Within HSE06 on r²SCAN geometries, an In atom (bonded to 6 O; 3.88 Å from the defect) at an O vacancy (charge 0; the missing O was bonded to 1 In and 2 Ga; nearest metals In at 1.5 Å, Ga at 1.8 Å, Ga at 2.5 Å, Ga at 3.0 Å and Ga at 3.6 Å) in amorphous In-Ga mixed oxide with a molar In-to-Ga ratio of 1:1 (remark: such values missed their lab check, which had only other elements; a learned potential made the glass) is found to have a ¹¹⁵In nuclear quadrupole coupling constant (C_Q) of 244 MHz.